| formula | space group | functional | mean Mg-site bond distance (CN = 6) [Å] |
|---|---|---|---|
| BaMg4O5 | C2/m | DFT (r2SCAN) | 2.184 |
| Sr2MgPbTe4 | P2/m | DFT (r2SCAN) | 3.110 |